Computed values

[r2SCAN] rhombohedral perovskite lanthanum aluminate, Hf–H complex (Hf_Al–H_i), charge-state-specific ground-state geometry (remark: rough, as the host's stress is far from linear; not checked against measurements): pressure coefficient of the (+1/0) transition level relative to the valence band maximum = 3 meV/GPa, ∂(E_CBM − ε(+1/0))/∂P = -9 meV/GPa